Computed values

We ran ωB97X-D3(BJ) on gaseous Ru(CO)3(thf)⁺ (doublet, cation of: tricarbonyl(tetrahydrofuran)ruthenium) and found that its max. Hirshfeld spin population per carbonyl ligand is 0.01 and its Hirshfeld spin population on the tetrahydrofuran ligand is 0.01. We ran ωB97X-D3(BJ) on gaseous Ni(CO)2(NH3)⁺ (doublet, cation of: amminedicarbonylnickel) and found that its max. Hirshfeld spin population per carbonyl ligand is 0.03 and its net Hirshfeld spin of the NH3 fragment is 0.02. When gaseous Ni(CO)2(NCMe)⁺ (doublet, cation of: (acetonitrile)dicarbonylnickel) is calculated with ωB97X-D3(BJ), the max. Hirshfeld spin population per carbonyl ligand is 0.03 and the Hirshfeld spin population on the acetonitrile ligand is 0.03. We ran ωB97X-D3(BJ) on gaseous MnCl(CO)3⁻ (doublet, anion of: tricarbonylchloromanganese) and found that its max. Hirshfeld spin population per carbonyl ligand is 0.04.